Simulation summary

crystal; symmetry; theory; calculated least direct gap [eV]
orthorhombic Cd3LaAs3; Ama2, No. 40; DFT-HSE06; 1.10